We ran PBE+D3 on GaIn₅As₂P₄ in P1 (remark: doubtful: it includes the strain energy of another functional's geometry) and found that its energy of mixing from Ga3AsP2 and In3AsP2 in the Cmc21 structure is 4.933 meV/atom.
When InGa5As2P4 in P1 is calculated with r²SCAN (remark: doubtful: it includes the strain energy of another functional's geometry), the energy of mixing from Ga3AsP2 and In3AsP2 in the Cmc21 structure is 7.844 meV/atom.